{"formula": "orthorhombic Li2CdSiSe2Te2", "sg": "Fmm2", "xc": "DFT-LDA", "S-wave velocity of the polycrystalline material [km/s]": 1.709, "θD from elastic constants [K]": 194.5}
{"formula": "orthorhombic ThTeF2", "sg": "Pmmn", "xc": "PET-OMat-S (machine-learned potential)", "lowest zone-centre optic mode frequency (negative when imaginary) [1/cm]": 54.63}
{"formula": "Ga4NPAs2", "sg": "P-42m", "xc": "mBEEF", "enthalpy of formation [eV atom⁻¹]": -0.3}
{"formula": "ZrTiCo2Cu2In2", "sg": "P-4m2", "case": "+0.8% biaxial strain in the (110) plane", "xc": "r2SCAN meta-GGA", "remark": "without LO-TO splitting", "highest phonon wavenumber at q = 0 (without LO–TO splitting) [1/cm]": 240}
{"formula": "trigonal Ta2Zr4C3", "sg": "P3m1", "xc": "SevenNet-0 (machine-learned potential)", "bulk modulus K [GPa]": 164}
{"formula": "trigonal KRhSe2", "sg": "P-3m1", "case": "same cell size and shape as KRhS2", "xc": "GGA-PBEsol", "theoretical smallest valence-to-conduction band gap at the same k-point [eV]": 1.030}
{"formula": "Sc4InAl", "sg": "P-6m2", "case": "+3% shear strain between [0001] and [1-100]", "xc": "GGA-PBEsol", "density of states within about 0.2 eV of the Fermi energy [states/eV per atom]": 1.366, "energy relative to the unstrained structure [meV/atom]": 2.867, "shear stress σs [GPa]": 1.422}
{"formula": "trigonal NaScS2", "sg": "P-3m1", "xc": "r2SCAN meta-GGA", "enthalpy of formation [eV atom⁻¹]": -2.0}
{"formula": "tetragonal silver indium telluride (AgInTe2)", "sg": "I-42m", "case": "-1% (110) biaxial strain", "xc": "r2SCAN meta-GGA", "lowest zone-centre optic mode frequency (negative when imaginary) [1/cm]": 31.76, "direction-averaged optical dielectric constant": 7.874, "direction-averaged n(0)": 2.806, "experiment": "unstrained AgInTe2 (I-42d): electronic permittivity = 11.9 (298 K); unstrained AgInTe2 (chalcopyrite, I-42d): refractive index = 3.4"}
{"formula": "trigonal Ba2AlIn3O8", "sg": "P3", "xc": "GGA-PBEsol", "effective mass of electrons [m0]": 0.32}
{"formula": "monoclinic Sn2GePb5", "sg": "Pm", "case": "+1.5% (001) biaxial strain", "xc": "GGA-PBEsol", "lattice constant a [Å]": 8.295, "b lattice parameter [Å]": 4.766, "cell parameter along the c axis [Å]": 8.156, "ρ_calc [g cm⁻³]": 7.375, "nearest-neighbor distance averaged over all atoms [Å]": 2.823, "minimum first-shell distance around Sn [Å]": 2.825}
{"formula": "tetragonal Nb8Cu", "sg": "I4/mmm", "xc": "PET-OMat-S (machine-learned potential)", "lowest zone-centre optic mode frequency (negative when imaginary) [1/cm]": 108.0}
{"formula": "rhombohedral ordered Ga0.5Al0.5P", "sg": "R3m", "xc": "GFN1-xTB (tight binding)", "remark": "without LO-TO splitting", "highest phonon wavenumber at q = 0 (without LO–TO splitting) [1/cm]": 371}
{"formula": "Zn6Se2Te3S", "sg": "P1", "xc": "GGA-PBEsol", "hole conductivity effective mass (directional harmonic mean) [m0]": 0.211, "G_Hill [GPa]": 26.89, "Young's modulus E in the Hill approximation [GPa]": 69.90, "ω_max(Γ) of the simulation cell [1/cm]": 284.5, "ΔH_mix relative to Zn3SeTe2 (Cc) and Zn3SeS2 (Cc) [meV/atom]": 18.19, "polycrystalline Poisson's ratio ν (Hill average)": 0.300}
{"formula": "Zr2GaO", "sg": "Cm", "xc": "GGA-PBEsol", "mean atomic volume [Å^3/atom]": 16}
{"formula": "triclinic PtTeCl2", "sg": "P-1", "xc": "rev-vdW-DF2", "remark": "doubtful", "bulk modulus K [GPa]": 41}
{"formula": "inverse perovskite Ti3InN", "case": "uniaxially strained by +4.5% along [001]", "xc": "AM05", "mean atomic volume [Å^3/atom]": 14}
{"formula": "orthorhombic GeSi5", "sg": "Imm2", "xc": "PET-MAD-S 1.6 (machine-learned potential)", "directionally averaged lattice thermal conductivity κL at room temperature [W/m-K]": 64.03, "average lattice thermal conductivity of the isotopically pure crystal at room temperature [W/m-K]": 70.56}
{"formula": "orthorhombic Au2In2B", "sg": "Immm", "case": "same cell size and shape as Ir2In2B", "xc": "GGA-PBEsol", "density of states within about 0.2 eV of the Fermi energy [states/eV per atom]": 0.375}
{"formula": "tetragonal Ba2SrCa7Cd2", "sg": "I4mm", "xc": "GGA-PBEsol", "density of states within about 0.4 eV of the Fermi energy [states/eV per atom]": 1.167, "G_Hill [GPa]": 9.76, "Young's modulus E in the Hill approximation [GPa]": 24.78, "second-order elastic constant C11 [GPa]": 29.22, "second-order elastic constant C12 [GPa]": 11.47, "second-order elastic constant C13 [GPa]": 14.54}
{"formula": "cubic Sr2Sn", "sg": "Fm-3m", "xc": "r2SCAN meta-GGA", "ρ_calc [g cm⁻³]": 3.797, "nearest-neighbor distance averaged over all atoms [Å]": 3.469, "lattice constant a [Å]": 8.012, "mean Sn-site bond distance (CN = 8) [Å]": 3.469, "experiment": "Sr2Sn (NiSiTi type, Pnma): density = 4.29 g/cm³ (X-ray diffraction)"}
{"formula": "Mg2SeTe", "sg": "P4/mmm", "case": "+3.38% shear strain between [100] and [001]", "xc": "DFT-LDA", "energy relative to the unstrained structure [meV/atom]": 2.932, "shear stress σs [GPa]": 1.239}
{"formula": "Pd3PtTe4", "sg": "C2/m", "xc": "PET-MAD-S 1.6 (machine-learned potential)", "S-wave velocity of the polycrystalline material [km/s]": 1.099, "θD from elastic constants [K]": 132.9}
{"formula": "monoclinic Si2S3O", "sg": "C2", "case": "+2% (010) biaxial strain", "xc": "HSE12s", "theoretical smallest valence-to-conduction band gap at the same k-point [eV]": 4.559, "energy relative to the unstrained structure [meV/atom]": 4.588, "average in-plane stress (σxx + σyy)/2 (tensile > 0) [GPa]": 1.731}
{"formula": "triclinic MgGaAlSeSTe2", "sg": "P1", "xc": "r2SCAN meta-GGA", "lowest zone-centre optic mode frequency (negative when imaginary) [1/cm]": 68.77, "direction-averaged optical dielectric constant": 6.024, "direction-averaged n(0)": 2.454}
{"formula": "tetragonal InGa2Al2As5", "sg": "I-4m2", "case": "uniaxially strained by +3% along [110]", "xc": "HSE06 hybrid DFT", "lowest zone-centre optic mode frequency (negative when imaginary) [1/cm]": 55.35}
{"formula": "hexagonal HfTa2", "sg": "P-6m2", "xc": "GGA-PBEsol", "mean atomic volume [Å^3/atom]": 19}
{"formula": "TaW2Cr", "sg": "Imm2", "xc": "MACE-MPA-0 (machine-learned potential)", "lowest zone-centre optic mode frequency (negative when imaginary) [1/cm]": 129.1}
{"formula": "tetragonal Ag2GaInS4", "sg": "I-4", "xc": "r2SCAN meta-GGA", "ρ_calc [g cm⁻³]": 4.768, "nearest-neighbor distance averaged over all atoms [Å]": 2.379, "lattice constant a [Å]": 5.817, "cell parameter along the c axis [Å]": 10.88, "mean In-site bond distance (CN = 4) [Å]": 2.478}
{"formula": "tetragonal Zn4Si", "sg": "I-42m", "xc": "PET-OMat-S (machine-learned potential)", "lowest zone-centre optic mode frequency (negative when imaginary) [1/cm]": -47.55}
{"formula": "Mg3Mn3Se4Te2", "sg": "P3m1", "case": "+2% biaxial strain in the (0001) plane", "xc": "GGA-PBEsol", "remark": "not the ground state; without LO-TO splitting", "highest phonon wavenumber at q = 0 (without LO–TO splitting) [1/cm]": 284}
{"formula": "cubic NbCu3", "sg": "Pm-3m", "xc": "rVV10", "mean atomic volume [Å^3/atom]": 14}